Relaxed structures from a DFT study of F on O's site next to N on O's site in LaAlO3 (R-3c)

They can include metastable forms and reference structures, such as a clean host or a free molecule. Learned potentials proposed many of the starting structures, and made any amorphous part.

A periodic cell (Al32FLa32NO94), relaxed in r2SCAN:
160
Lattice="0 0 -13.1111 0 -12.3986 4.3704 -10.7375 6.1993 4.3704" pbc="T T T"
Al 0.001 0.001 -13.104
O -1.417 -0.634 -12.01
O -2.878 0.007 -9.876
O -0.164 -4.653 -9.822
La -2.683 -4.644 -9.826
O -1.27 -2.183 -9.821
La -0.071 0.011 -9.822
La -8.056 4.646 -9.827
Al -5.358 -3.092 -8.736
Al -2.677 1.542 -8.738
O -1.407 -8.634 -7.669
O -2.526 -6.185 -7.664
La -0.005 -6.203 -7.651
O -5.221 -1.542 -7.657
La -2.668 -1.497 -7.656
N -1.365 0.665 -7.659
O -4.142 0.923 -7.665
O -7.895 3.111 -7.657
O -9.466 5.293 -7.653
O -4.104 -8.384 -7.647
La -5.361 -6.2 -7.644
O -4.109 -4.012 -7.644
O -1.408 -3.723 -7.629
La -8.054 -1.542 -7.644
O -6.808 0.642 -7.636
O -9.482 0.92 -7.644
La -10.736 3.106 -7.643
Al -0.007 -9.296 -6.557
Al -2.685 -4.641 -6.556
Al -5.371 0.002 -6.558
Al -8.051 -4.646 -6.542
Al -0.081 -0.061 -6.49
O -1.31 -10.168 -5.523
O -3.967 -9.942 -5.472
La -2.694 -7.757 -5.472
O -0.157 -7.756 -5.453
O -3.952 -5.572 -5.476
O -6.636 -5.291 -5.461
O -1.266 -5.302 -5.463
La -5.359 -3.095 -5.465
O -6.628 -0.915 -5.463
O -9.32 -0.649 -5.461
O -3.932 -0.64 -5.477
La -8.053 1.546 -5.467
O -5.525 1.545 -5.457
O -9.318 3.721 -5.472
O -5.534 -7.752 -5.447
O -8.209 -3.104 -5.446
O -2.847 -3.116 -5.438
O -1.239 -0.967 -5.397
Al -5.371 -6.19 -4.367
Al 0 -6.207 -4.367
Al -8.046 -1.553 -4.363
Al -2.686 -1.56 -4.355
Al -10.729 3.102 -4.362
Al -5.358 3.094 -4.374
La -5.367 -9.299 -3.285
La -0.083 -9.294 -3.278
O -2.579 -9.247 -3.314
O -4.116 -7.077 -3.261
O -6.795 -6.813 -3.254
O -1.413 -6.844 -3.268
La -2.685 -4.653 -3.279
O -10.578 -4.639 -3.286
La -8.062 -4.65 -3.292
O -5.203 -4.631 -3.296
O -6.789 -2.461 -3.276
O -4.113 -2.171 -3.276
O -7.891 -0.003 -3.279
La -5.362 0.007 -3.283
O -2.526 0.001 -3.279
O -9.463 2.176 -3.28
O -4.107 2.2 -3.266
O -6.782 2.456 -3.273
O -10.51 4.648 -3.264
La -8.023 4.607 -3.273
O -1.442 -2.478 -3.242
O -9.459 -2.195 -3.25
Al -8.065 -7.741 -2.174
Al -2.697 -7.741 -2.186
Al -5.363 -3.093 -2.196
Al -0.005 -3.102 -2.18
Al -8.051 1.539 -2.185
Al -2.684 1.548 -2.194
La -2.66 -10.855 -1.141
O -0.079 -10.87 -1.07
O -3.952 -8.659 -1.098
O -6.636 -8.391 -1.091
O -1.265 -8.421 -1.114
La -5.35 -6.216 -1.099
O -2.833 -6.21 -1.078
La 0.001 -6.203 -1.09
O -6.617 -4.017 -1.119
O -1.252 -4.026 -1.08
O -3.939 -3.74 -1.102
O -5.536 -1.558 -1.091
O -0.155 -1.553 -1.084
La -8.062 -1.542 -1.09
La -2.684 -1.547 -1.094
O -9.32 0.632 -1.096
O -3.953 0.636 -1.1
O -6.638 0.901 -1.093
La -10.732 3.067 -1.084
O -8.208 3.092 -1.089
La -5.362 3.094 -1.09
O -8.242 -6.201 -1.042
O -9.347 -3.777 -1.038
Al -7.969 -4.621 -0.054
Al -2.681 -4.649 0.004
Al -5.372 -0.007 -0.006
O -1.41 -9.942 1.09
La -2.682 -7.757 1.094
O -5.214 -7.743 1.083
O -6.809 -5.557 1.1
O -1.431 -5.558 1.104
F -9.384 -5.288 1.12
O -4.116 -5.278 1.089
O -7.905 -3.128 1.091
La -5.357 -3.091 1.103
O -2.525 -3.095 1.092
O -9.471 -0.909 1.094
O -4.11 -0.921 1.075
O -6.795 -0.65 1.092
La -8.051 1.545 1.098
O -5.222 1.55 1.083
O -10.579 1.551 1.087
O -6.796 3.743 1.101
O -9.487 4.024 1.081
Al -5.369 -6.198 2.184
Al -0.007 -6.196 2.185
Al -8.063 -1.561 2.183
Al -2.694 -1.549 2.179
Al -5.376 3.098 2.187
O -9.289 -6.815 3.239
O -1.263 -11.492 3.276
O -2.838 -9.302 3.278
La -0.004 -9.296 3.279
O -6.621 -7.119 3.281
O -1.264 -7.113 3.265
O -3.943 -6.841 3.267
O -5.521 -4.654 3.288
La -8.024 -4.63 3.34
O -9.314 -2.462 3.281
O -3.955 -2.463 3.266
O -6.638 -2.203 3.274
O -8.214 -0.005 3.284
La -5.373 0.004 3.279
O -6.64 2.182 3.274
O -9.314 2.46 3.269
Al -8.054 -7.746 4.364
Al -2.681 -7.743 4.362
Al -10.726 -3.105 4.372
Al -8.057 1.552 4.372
O -10.588 -1.54 5.447
La -2.693 -10.838 5.464
La -10.735 -6.193 5.483
O -7.899 -6.19 5.456
O -9.463 -3.99 5.487
O -6.791 -3.737 5.464
O -9.316 -5.563 7.649

A periodic cell (Al66FLa66NO196, charge +1, net moment 1 μB), relaxed in r2SCAN:
330
Lattice="-8.0532 10.8488 -8.7407 -8.0532 -10.8488 8.7407 5.3688 9.299 13.1111" pbc="T T T"
O -6.631 8.383 -5.469
O -9.317 8.654 -5.466
La -8.084 10.827 -5.527
Al -8.051 7.753 -4.371
F -6.761 11.731 -3.352
La -8.053 4.644 -3.286
O -10.575 4.661 -3.291
O -5.214 4.65 -3.278
O -6.79 6.844 -3.277
O -9.471 7.135 -3.26
O -4.104 7.106 -3.279
O -7.865 9.335 -3.303
La -5.338 9.255 -3.284
Al -10.745 6.196 -2.184
Al -5.369 6.194 -2.185
Al -8.135 10.753 -2.13
O -13.588 3.09 -1.085
La -10.733 3.098 -1.098
O -8.204 3.095 -1.09
La -5.37 3.098 -1.095
O -2.843 3.101 -1.091
O -12.008 5.268 -1.105
O -6.636 5.292 -1.092
O -9.32 5.549 -1.097
O -3.952 5.563 -1.09
La -8.053 7.701 -1.081
La -2.681 7.748 -1.087
O -5.53 7.758 -1.1
O -3.944 9.939 -1.088
O -6.622 10.249 -1.135
La -5.331 12.439 -1.053
Al -10.736 0.001 -0.002
Al -5.368 0.001 0
Al -8.053 4.641 0.001
Al -2.685 4.65 -0.001
Al -5.372 9.307 -0.005
O -14.847 -0.909 1.096
O -9.476 -0.908 1.099
O -4.104 -0.903 1.102
O -12.162 -0.629 1.098
O -6.788 -0.639 1.091
O -1.418 -0.633 1.101
La -8.048 1.55 1.089
O 0.163 1.549 1.095
La -13.42 1.551 1.064
O -10.575 1.552 1.087
O -5.215 1.552 1.092
La -2.692 1.558 1.088
O -12.156 3.739 1.094
O -6.789 3.742 1.097
O -1.418 3.739 1.094
O -9.471 4.011 1.087
O -4.103 4.009 1.095
La -10.741 6.192 1.094
O -7.901 6.202 1.086
La -5.366 6.198 1.095
O -2.529 6.199 1.093
O -9.492 8.38 1.113
O -4.117 8.384 1.095
O -6.808 8.672 1.071
La -8.073 10.835 1.13
O -5.214 10.849 1.089
La -2.681 10.845 1.095
O -6.806 13.019 1.072
O -4.121 13.31 1.071
La -5.37 15.517 1.095
O -4.108 17.691 1.097
Al -8.048 -1.552 2.184
Al -2.69 -1.555 2.185
Al -13.423 -1.547 2.185
Al -10.723 3.103 2.176
Al -5.367 3.099 2.187
Al 0.004 3.096 2.189
Al -8.057 7.747 2.187
Al -2.687 7.75 2.186
Al -5.373 12.395 2.186
O -9.317 -2.456 3.28
O -3.949 -2.46 3.279
O -12.002 -2.187 3.278
O -6.631 -2.19 3.276
O -13.594 0.009 3.292
La -10.712 -0.016 3.265
O -8.202 -0.002 3.279
La -5.368 0.002 3.277
O -2.823 -0.007 3.296
O -11.97 2.197 3.272
O -6.624 2.188 3.285
O -1.257 2.187 3.282
O -9.302 2.463 3.267
O -3.942 2.454 3.276
O -10.884 4.649 3.273
La -8.048 4.65 3.277
O -5.518 4.648 3.28
O -0.154 4.648 3.282
La -2.691 4.651 3.273
O -9.308 6.834 3.291
O -3.943 6.836 3.282
O -6.624 7.113 3.263
O -1.261 7.113 3.276
O -8.208 9.298 3.278
La -5.368 9.297 3.278
O -2.844 9.3 3.276
O -6.635 11.486 3.275
O -1.262 11.485 3.28
O -3.947 11.766 3.27
La -2.684 13.949 3.278
O -5.537 13.951 3.262
O -3.945 16.136 3.28
Al -13.34 1.58 4.303
Al -10.732 -3.104 4.367
Al -5.374 -3.102 4.368
Al -8.052 1.551 4.368
Al -2.676 1.553 4.378
Al -10.736 6.195 4.369
Al -5.368 6.201 4.37
Al 0.001 6.211 4.366
Al -8.056 10.848 4.376
Al -2.686 10.85 4.37
Al -5.372 15.499 4.367
O -9.491 0.912 5.448
O -12.165 5.535 5.441
La -10.739 -6.2 5.461
O -7.899 -6.198 5.463
La -5.371 -6.199 5.461
O -9.474 -4.007 5.464
O -4.103 -4.003 5.461
O -6.789 -3.739 5.466
La -8.053 -1.552 5.465
La -2.713 -1.566 5.458
O -10.592 -1.548 5.459
O -5.218 -1.547 5.459
O -12.201 0.635 5.47
O -6.792 0.643 5.47
O -1.377 0.654 5.479
O -4.092 0.907 5.471
O -13.307 3.056 5.484
La -10.718 3.113 5.469
O -7.904 3.1 5.463
La -5.369 3.099 5.462
O -2.527 3.103 5.462
La -0.019 3.174 5.459
O -9.48 5.287 5.474
O -4.108 5.289 5.47
O 1.265 5.292 5.462
O -1.412 5.548 5.46
O -6.795 5.564 5.455
O -10.594 7.744 5.467
La -8.055 7.75 5.465
O -5.214 7.751 5.458
La -2.685 7.75 5.465
O 0.159 7.75 5.463
O -6.794 9.939 5.466
O -1.427 9.935 5.465
O -9.479 10.207 5.458
O -4.111 10.214 5.458
O -7.901 12.399 5.461
La -5.372 12.398 5.464
O -2.527 12.401 5.459
La -0.002 12.399 5.463
O -4.111 14.585 5.46
O -1.426 14.865 5.462
La -2.686 17.04 5.455
Al -8.056 -4.651 6.555
Al -10.744 0 6.552
Al -5.371 -0.003 6.558
Al -8.049 4.652 6.558
Al -2.69 4.652 6.559
Al -5.37 9.3 6.555
Al 0 9.303 6.555
Al -2.688 13.947 6.554
La -8.057 -7.746 7.645
O -9.321 -5.559 7.647
O -8.211 -3.102 7.65
O -1.287 -1.002 7.641
O -9.315 -0.639 7.638
O -3.951 -0.648 7.647
La -8.053 1.547 7.65
N -0.098 1.541 7.6
O -10.884 1.554 7.642
O -11.985 4.01 7.632
O -6.622 4.013 7.638
O -1.255 4.01 7.636
La -5.369 6.204 7.649
O -2.835 6.198 7.649
O 2.554 6.225 7.63
O -6.627 8.385 7.649
O -9.312 8.66 7.641
O -3.943 8.659 7.64
O 1.424 8.666 7.646
La -2.685 10.848 7.646
La -8.054 10.851 7.649
O -0.159 10.85 7.648
O -3.948 13.032 7.644
O -6.631 13.308 7.642
O -1.263 13.311 7.645
La -5.371 15.495 7.645
La -0.001 15.492 7.64
O -6.64 -5.296 7.653
La -5.38 -3.106 7.652
O -2.873 -3.131 7.672
O -6.634 -0.912 7.65
O -5.517 1.549 7.651
La -2.723 1.55 7.681
O -9.305 3.737 7.656
O -3.941 3.735 7.657
O 1.447 3.804 7.685
La -10.736 6.208 7.65
O -8.206 6.2 7.65
La 0.011 6.214 7.656
O -1.259 8.387 7.65
O -5.527 10.847 7.651
O -2.849 15.495 7.655
Al -5.369 -6.205 8.739
Al -8.056 -1.55 8.74
Al -2.701 -1.572 8.748
Al -10.728 3.107 8.742
Al -5.375 3.104 8.744
Al -0.004 3.126 8.748
Al -8.051 7.752 8.74
Al -2.683 7.751 8.74
Al 2.69 7.759 8.739
Al -5.369 12.4 8.738
Al -0.001 12.399 8.74
O -6.782 -6.843 9.848
La -8.056 -4.652 9.832
O -5.212 -4.649 9.829
O -6.798 -2.462 9.838
O -9.482 -2.187 9.828
O -4.118 -2.179 9.843
O -7.904 0.001 9.831
La -5.38 -0.003 9.841
O -2.524 0.006 9.817
O -9.486 2.188 9.841
O -4.117 2.186 9.84
O -6.802 2.465 9.825
O -1.441 2.487 9.849
O -10.585 4.652 9.832
La -8.053 4.654 9.834
O -5.217 4.652 9.833
La -2.69 4.658 9.843
O 0.149 4.653 9.846
O -6.793 6.842 9.839
O -1.422 6.843 9.839
O -9.477 7.115 9.83
O -4.108 7.114 9.831
O 1.263 7.107 9.823
O -7.895 9.304 9.828
La -5.367 9.3 9.831
O -2.529 9.302 9.829
La -0.001 9.303 9.833
O 2.838 9.301 9.838
O -4.107 11.493 9.837
O 1.261 11.489 9.836
O -6.791 11.769 9.836
O -1.422 11.762 9.831
Al -5.373 -3.097 10.927
Al -8.058 1.552 10.926
Al -2.691 1.554 10.932
Al -10.738 6.202 10.926
Al -5.37 6.201 10.927
Al -0.002 6.202 10.93
Al -8.054 10.849 10.921
Al -2.684 10.848 10.924
Al 2.684 10.85 10.926
O -6.631 -8.401 12.049
La -5.364 -6.181 12.008
O -6.629 -4.015 12.017
O -3.947 -3.744 12.014
O -5.531 -1.553 12.025
La -2.691 -1.555 12.025
La -8.055 -1.546 12.02
O -3.946 0.629 12.016
O -6.631 0.912 12.011
O -1.264 0.907 12.012
O -8.213 3.1 12.02
La -5.373 3.101 12.022
O -2.852 3.096 12.032
La -0.01 3.104 12.022
O -6.631 5.287 12.02
O -1.265 5.29 12.025
O -9.315 5.562 12.014
O -3.947 5.562 12.015
O 1.423 5.566 12.016
O -10.898 7.749 12.022
La -8.051 7.747 12.015
O -5.527 7.748 12.024
La -2.683 7.751 12.018
O -0.151 7.75 12.02
La 2.682 7.752 12.017
O -9.314 9.933 12.018
O -3.945 9.934 12.017
O 1.423 9.94 12.023
O -6.632 10.21 12.017
O -1.26 10.208 12.014
O 4.106 10.213 12.02
Al -5.371 0.001 13.112
Al -8.054 4.651 13.11
Al -2.689 4.651 13.115
La -5.365 -3.096 14.207
O -4.11 -0.91 14.209
O -6.795 -0.633 14.201
O -5.212 1.553 14.2
La -2.687 1.551 14.207
O -6.795 3.74 14.207
O -1.424 3.74 14.207
O -4.111 4.018 14.207
O 1.26 4.012 14.2
O -7.895 6.204 14.199
La -5.37 6.198 14.2
O -2.53 6.201 14.205
La -0.002 6.2 14.203
O 2.84 6.202 14.201
Al -5.363 -6.192 15.298
Al -2.685 -1.546 15.298
Al -5.37 3.101 15.296
Al -0.002 3.1 15.296
O -3.939 -2.446 16.4
La -5.368 0.004 16.389
O -2.837 0.005 16.388
O -6.632 2.189 16.39
O -1.263 2.191 16.391
O -3.948 2.462 16.387
La -2.685 4.648 16.388
O -0.157 4.649 16.39
O -5.527 4.65 16.39
Al -2.684 1.552 17.481
La -2.685 -1.546 18.57
O -1.422 0.641 18.576
O -4.107 0.913 18.574
Al -2.684 -1.549 21.841

A periodic cell (Al66FLa66NO196), relaxed in r2SCAN:
330
Lattice="-8.0532 10.8488 -8.7407 -8.0532 -10.8488 8.7407 5.3688 9.299 13.1111" pbc="T T T"
O -6.639 8.375 -5.479
La -8.127 10.86 -5.454
O -9.328 8.669 -5.444
Al -8.045 7.752 -4.363
La -8.054 4.647 -3.281
O -5.198 4.64 -3.273
O -10.569 4.657 -3.283
O -6.771 6.821 -3.292
O -9.456 7.123 -3.257
O -4.09 7.099 -3.271
O -7.822 9.293 -3.259
La -5.34 9.255 -3.274
F -6.698 11.756 -3.251
Al -10.737 6.208 -2.186
Al -5.365 6.187 -2.185
Al -8.135 10.789 -2.121
O -13.593 3.095 -1.087
La -10.736 3.103 -1.094
O -8.214 3.093 -1.087
La -5.37 3.094 -1.096
O -2.851 3.103 -1.102
O -12.012 5.283 -1.105
O -6.639 5.286 -1.099
O -9.324 5.55 -1.086
O -3.958 5.561 -1.083
La -8.05 7.717 -1.085
O -5.528 7.748 -1.098
O -3.936 9.934 -1.088
O -6.605 10.241 -1.129
La -5.342 12.418 -1.03
Al -10.738 0.003 0.002
Al -0.001 0.001 0.001
Al -8.052 4.644 0.002
Al -2.684 4.653 -0.009
Al -5.372 9.305 -0.008
O -14.826 -0.912 1.071
O -9.471 -0.91 1.089
O -4.104 -0.927 1.061
O -12.154 -0.62 1.122
O -6.787 -0.643 1.094
O -1.411 -0.638 1.103
La -13.432 1.547 1.073
La -8.049 1.548 1.089
O -5.213 1.546 1.088
O -10.561 1.554 1.083
La -2.693 1.56 1.093
O 0.167 1.554 1.09
O -12.144 3.736 1.079
O -6.781 3.739 1.088
O -1.396 3.76 1.054
O -9.462 4.014 1.102
O -4.094 4.007 1.098
La -10.741 6.193 1.096
O -7.889 6.2 1.089
La -5.365 6.198 1.094
O -2.526 6.205 1.087
O -9.499 8.365 1.128
O -4.116 8.388 1.095
O -6.807 8.675 1.075
La -2.676 10.845 1.098
La -8.053 10.856 1.113
O -5.212 10.856 1.091
O -6.783 13.052 1.118
O -4.109 13.313 1.09
La -5.373 15.509 1.099
O -4.106 17.682 1.089
Al -8.051 -1.553 2.182
Al -2.697 -1.551 2.176
Al -13.433 -1.541 2.195
Al -10.728 3.102 2.176
Al -5.371 3.096 2.186
Al -0.005 3.102 2.183
Al -8.057 7.748 2.188
Al -2.687 7.75 2.186
Al -5.365 12.403 2.202
O -2.881 0.01 3.228
O -11.994 2.188 3.246
O -1.316 2.237 3.213
O -9.326 -2.455 3.268
O -3.96 -2.461 3.264
O -12.009 -2.187 3.289
O -6.643 -2.196 3.282
O -13.618 0.004 3.319
La -10.716 -0.017 3.269
O -8.214 -0.002 3.277
La -5.371 0.004 3.278
O -6.643 2.188 3.275
O -9.322 2.461 3.281
O -3.971 2.458 3.278
O -10.902 4.645 3.279
La -8.051 4.646 3.28
La -2.696 4.639 3.27
O -5.528 4.653 3.279
O -0.164 4.652 3.277
O -9.306 6.824 3.293
O -3.947 6.837 3.276
O -6.626 7.118 3.265
O -1.262 7.116 3.278
O -8.208 9.298 3.283
La -5.369 9.299 3.279
O -2.847 9.3 3.279
O -6.625 11.483 3.285
O -1.258 11.481 3.279
O -3.94 11.765 3.276
O -5.521 13.949 3.29
La -2.682 13.954 3.284
O -3.948 16.136 3.276
Al -13.339 1.579 4.315
Al -10.73 -3.103 4.367
Al -5.365 -3.097 4.372
Al -2.678 1.541 4.372
Al -8.059 1.551 4.372
Al -10.739 6.195 4.372
Al -5.373 6.208 4.369
Al -0.002 6.2 4.37
Al -8.052 10.85 4.375
Al -2.683 10.851 4.372
Al -5.365 15.5 4.375
O -9.461 -4.007 5.447
N -1.363 0.661 5.445
O -4.142 0.92 5.448
O -2.578 3.15 5.432
La -10.735 -6.199 5.459
O -7.89 -6.2 5.463
La -5.368 -6.196 5.463
O -4.102 -4.019 5.455
O -6.78 -3.743 5.474
O -10.578 -1.551 5.462
La -8.048 -1.554 5.465
O -5.218 -1.548 5.46
La -2.671 -1.5 5.455
O -12.176 0.635 5.461
O -6.81 0.636 5.473
O -9.487 0.916 5.459
O -13.269 3.067 5.47
La -10.723 3.108 5.474
O -7.901 3.103 5.463
La -5.363 3.101 5.457
La -0.085 3.105 5.462
O -9.484 5.282 5.473
O -4.122 5.317 5.476
O 1.262 5.283 5.46
O -12.166 5.549 5.457
O -6.802 5.573 5.457
O -1.42 5.56 5.467
O -10.584 7.745 5.467
La -2.689 7.75 5.46
O 0.162 7.748 5.462
La -8.056 7.752 5.464
O -5.218 7.764 5.452
O -6.796 9.942 5.472
O -1.426 9.932 5.463
O -9.479 10.213 5.461
O -4.109 10.22 5.465
O -7.895 12.403 5.462
La -5.369 12.404 5.47
O -2.518 12.403 5.462
O -4.101 14.587 5.464
O -1.418 14.868 5.471
La -2.682 17.055 5.468
Al -8.053 -4.649 6.554
Al -10.738 0 6.554
Al -5.371 0 6.555
Al 2.676 4.64 6.553
Al -8.052 4.652 6.557
Al -2.703 4.662 6.555
Al -5.372 9.302 6.556
Al -0.002 9.298 6.554
Al -2.686 13.951 6.558
La -8.06 -7.746 7.644
O -9.333 -5.55 7.625
O -8.215 -3.099 7.647
La -5.363 -3.102 7.644
O -9.308 -0.635 7.644
O -3.931 -0.635 7.639
La -8.048 1.549 7.649
La -2.663 1.543 7.599
O -3.946 3.735 7.648
O -11.998 4.009 7.647
O -6.629 4.016 7.644
O -1.261 3.989 7.627
La -5.373 6.202 7.649
La 0.001 6.197 7.647
O 2.527 6.2 7.644
O -6.632 8.384 7.648
O -1.262 8.38 7.644
O -9.316 8.664 7.648
O -3.947 8.657 7.642
O 1.421 8.663 7.648
La -2.685 10.848 7.647
O -0.166 10.849 7.645
La -8.055 10.851 7.649
O -3.949 13.031 7.642
La 0 15.494 7.642
O -6.648 -5.297 7.667
La -10.731 -3.103 7.653
O -2.85 -3.112 7.665
O -1.239 -0.963 7.718
O -6.622 -0.918 7.655
O -10.892 1.55 7.652
O -5.529 1.547 7.653
O -0.08 1.536 7.662
O -9.313 3.734 7.652
O 1.428 3.742 7.658
La -10.741 6.201 7.65
O -8.215 6.199 7.652
O -2.841 6.194 7.657
O -5.53 10.846 7.656
O -6.634 13.311 7.652
O -1.266 13.315 7.655
La -5.369 15.509 7.657
O -2.855 15.499 7.654
Al -5.367 -6.203 8.744
Al -8.05 -1.55 8.741
Al -10.729 3.104 8.747
Al -5.365 3.099 8.739
Al 0.01 3.095 8.742
Al -2.684 7.748 8.74
Al 2.684 7.749 8.74
Al -8.054 7.751 8.742
Al -5.368 12.401 8.742
Al 0.001 12.397 8.74
Al -2.69 -1.563 8.757
La -8.055 -4.654 9.833
O -5.207 -4.652 9.835
O -6.8 -2.47 9.838
O -9.48 -2.183 9.831
O -4.122 -2.182 9.832
O -7.893 0.001 9.833
La -5.361 0.007 9.829
O -2.531 -0.006 9.841
O -9.479 2.186 9.84
O -4.116 2.193 9.85
O -6.796 2.469 9.831
O -1.418 2.452 9.82
La -2.684 4.64 9.829
O -10.576 4.651 9.835
La -8.049 4.652 9.835
O -5.209 4.655 9.827
O 0.148 4.652 9.827
O -6.792 6.839 9.835
O -1.425 6.835 9.831
O -9.475 7.117 9.837
O -4.109 7.121 9.838
O 1.263 7.108 9.831
O -7.89 9.303 9.831
La -5.37 9.301 9.833
O -2.523 9.302 9.825
La -0.001 9.298 9.831
O 2.847 9.296 9.835
O -4.102 11.49 9.831
O 1.268 11.48 9.821
O -6.785 11.767 9.845
O -1.417 11.761 9.838
O -6.763 -6.851 9.869
Al -5.372 -3.099 10.925
Al -2.684 1.547 10.918
Al -8.052 1.551 10.927
Al -10.739 6.201 10.928
Al -5.371 6.2 10.925
Al -0.005 6.2 10.923
Al -2.686 10.847 10.924
Al 2.682 10.848 10.923
Al -8.056 10.851 10.923
La -5.379 -6.191 12.023
O -6.63 -4.017 12.018
O -3.946 -3.738 12.018
La -8.051 -1.55 12.018
O -5.53 -1.552 12.021
La -2.686 -1.551 12.021
O -3.942 0.636 12.025
O -6.627 0.916 12.016
O -1.255 0.914 12.015
O -8.217 3.099 12.023
La -5.365 3.098 12.015
O -2.834 3.099 12.015
La 0 3.104 12.022
O -6.633 5.281 12.012
O -1.264 5.287 12.017
O -9.318 5.565 12.023
O -3.948 5.56 12.016
O 1.42 5.561 12.018
La -8.057 7.75 12.022
O -5.539 7.745 12.03
La -2.686 7.747 12.014
O -0.168 7.75 12.008
O -10.905 7.751 12.017
La 2.681 7.753 12.018
O -9.325 9.938 12.008
O -3.955 9.929 12.005
O 1.411 9.94 12.006
O -6.643 10.21 12.029
O -1.271 10.207 12.02
O 4.097 10.213 12.026
O -6.67 -8.419 12.085
Al -5.368 -0.001 13.111
Al -2.684 4.649 13.109
Al -8.051 4.651 13.112
Al -0.003 9.295 13.105
La -5.369 -3.103 14.206
O -4.111 -0.916 14.207
O -6.794 -0.635 14.203
O -5.208 1.548 14.205
La -8.051 1.55 14.203
La -2.684 1.551 14.201
O -6.788 3.737 14.201
O -1.42 3.739 14.202
O -4.104 4.009 14.201
O 1.265 4.016 14.209
O -7.881 6.205 14.201
La -5.37 6.197 14.201
O -2.527 6.198 14.201
La -0.004 6.199 14.203
O 2.852 6.199 14.205
Al -2.687 -1.549 15.297
Al -5.368 3.099 15.294
Al 0 3.102 15.298
O -3.947 -2.462 16.391
La -5.369 0 16.387
O -2.846 0.001 16.387
O -6.635 2.187 16.383
O -1.266 2.188 16.384
O -3.95 2.464 16.392
O -0.163 4.648 16.391
O -5.528 4.651 16.384
La -2.681 4.65 16.387
Al -2.683 1.55 17.479
La -2.686 -1.547 18.575
O -1.417 0.638 18.566
O -4.1 0.911 18.578
